r2SCAN+rVV10 predicts that amorphous As15Se85 (remark: a learned potential made the glass) has a density of 4.246 g/cm³, a Young's modulus of 12.039 GPa, a mean coordination of 2.156, a mean bond length of 2.385 Å and a formation energy of 0.051 eV/atom.